We ran ωB97M-V//ωB97X-D3(BJ) on gaseous SnEt (name: ethyltin) and found that its Sn 5p share of the orbital emptied by vertical ionization is 96 % and its root-mean-square radius of the orbital emptied by vertical ionization is 1.9 Å.
We ran a mean-field microkinetic model on r2SCAN+rVV10//rev-vdW-DF2 (worse than guessing on published processes) on thermal AB-cycle ALD of MoSi₂ (A = Mo(C₆H₆)₂, B = SiH₃N(CH₃)₂) on Si-terminated tetragonal MoSi₂(112) (doses: 10 Pa for 2 s then 100 Pa for 10 s, with 5 s purges) (remark: this model missed its lab check; the model has no sink for the precursor's carbon, so any that stays limits growth; saturation is unsure, as dense layers rebuild the surface; no growth of MoSi2; that may be false, as this functional puts deposition too far uphill; not yet steady; the lack of growth may be false, as a ligand can't leave in the model) and found that its net Mo growth per cycle (200 °C) is 0.00 atoms/nm² and its net Si growth per cycle (200 °C) is 0.00 atoms/nm².
When the reaction of MoOF₄ with N₂H₄ to form MoO(NH₂NH)F₃ and HF in the gas phase is calculated with transition-state theory with Eckart tunneling on CCSD(T)//ωB97X-D3(BJ) (remark: the same calculation in ωB97M-V missed its lab check on rates; its basis overbinds saddles with such heavy atoms, so the barrier is probably too low), the log10 of the rate constant in cm³ molecule⁻¹ s⁻¹ (100 °C, high-pressure limit) is -13.5, the log10 of the rate constant in cm³ molecule⁻¹ s⁻¹ (200 °C, high-pressure limit) is -13.7, the log10 of the rate constant in cm³ molecule⁻¹ s⁻¹ (300 °C, high-pressure limit) is -13.9 and the log10 of the rate constant in cm³ molecule⁻¹ s⁻¹ (400 °C, high-pressure limit) is -13.9.
We ran RPBE on rescaled rev-vdW-DF2 geometries on substitutional Mo at the Ru site 0.2 Å below the Ru/Si-terminated (110) surface of CsCl-type RuSi (remark: the same calculation in rev-vdW-DF2 missed its lab check on pure metals) and found that its substitution energy (Mo taken from solid Mo, Ru returned to solid Ru) is 0.98 eV and its segregation energy (from the like site 4.2 Å deep, negative if this site is favored) is -0.13 eV.
We ran ωB97M-V//ωB97X-D3(BJ) on the vapor-phase ligand metathesis of TaI₅ with SiH₂Cl₂ giving TaClI₄ and SiH₂ClI (remark: not checked against measurements) and found that its activation enthalpy at 298 K (from separated reactants, singlet path) is 66.3 kJ/mol.
When a free-standing 1.06 nm diameter [100] nanowire of Ta (space group Im-3m) (16 atoms per repeat) is calculated with RPBE on rescaled r2SCAN geometries (remark: not checked against measurements; run without spin, though it may be magnetic), the excess energy over the bulk crystal (0 K) is 1.004 eV/atom and the excess energy per nominal surface area (0 K) is 2.30 J/m².
We ran DFT-HSE06 on Hf-substituted wurtzite Al₀.₇₅Sc₀.₂₅N (cation-site fraction 12.5%) with compensating cation vacancies (cation-site fraction 4.17%) (cell and ions relaxed to zero stress, single Al₂₈Sc₁₂Hf₆N₄₈ SQS cell) (remark: not checked against measurements) and found that its lattice constant a is 3.335 Å and its lattice constant c is 4.830 Å.
We ran r2SCAN on an unrelaxed geometry taken from a crystal on gaseous Ti(C15H27Si)2 (C15H27Si has SMILES Cc1c(C)c([Si](C)(C)C(C)(C)C)[c-](C)c1C) (from the crystal with space group P21/c, 2 formula units per primitive cell, an ordered model of a disordered crystal) and found that its energy of the S = 0 state relative to the S = 1 state is 65 kJ/mol.